Computed values

Q: What does LDA give for RbCl2F (P4/mmm) (+1% uniaxial strain along [100])?
A: The calculated lowest direct bandgap is 2.198 eV.

Q: What does GW (G₀W₀@r²SCAN) give for gallium sulfide (Ga2S3) (No. 44)?
A: The calculated lowest direct bandgap is 3.193 eV.
As measured, Ga2S3 (Cc) has a band gap of 3.2 eV.

Q: What does M11 give for strontium calcium telluride (SrCa2Te3) (No. 164)?
A: The calculated lowest direct bandgap is 7.872 eV.

Q: What does HSE06 give for beryllium mercury zinc telluride (BeHgZnTe3) (No. 44)?
A: The calculated lowest direct bandgap is 1.639 eV.

Q: What does HSE06 give for mercury lead selenide (HgPbSe2) (No. 8) (P = 4 GPa)?
A: The calculated lowest direct bandgap is 1.466 eV.

Task: estimate the HSE03+SOC result for MoW2N6 (C222).
Answer: calculated lowest direct bandgap 1.342 eV

Q: What does DD-RSH-CAM give for thortveitite (Sc2Si2O7) (No. 12) (+3% (100) biaxial strain)?
A: The calculated lowest direct bandgap is 8.682 eV.

Q: What does r2SCAN give for cesium potassium indium chloride (CsK2InCl4) (No. 10)?
A: The calculated lowest direct bandgap is 3.863 eV.